Simulation summary

Formula; Case; Theory; Remark; Ec (intrinsic, max. path slope, forward) [MV/cm]; Ec (intrinsic, max. path slope, backward) [MV/cm]
Mg-doped polar orthorhombic Hf₀.₅Zr₀.₅O₂ (Pca2₁) with Mg on 3.12% of cation sites and charge-compensating vacancies on 1.56% of O sites; (001) thin film, in-plane biaxial strain -2%, one Zr₁₆Hf₁₅MgO₆₃ quasirandom supercell, homogeneous ferroelectric switching with the path passing through the tetragonal polymorph; GGA-PBEsol; "the same calculation in r2SCAN+rVV10 missed its lab check; real films switch at far lower fields"; 11.0; 10.1
polar orthorhombic HfO₂ (space group Pca2_1) with 12.5% of the cations replaced by Sc and 12.5% by Ta; fully relaxed, one Hf₂₄Sc₄Ta₄O₆₄ SQS, uniform switching through the tetragonal P4_2/nmc structure; r2SCAN+rVV10; "this method missed its lab check; the tetragonal structure is distorted; real films switch at far lower fields"; 18.0; 19.5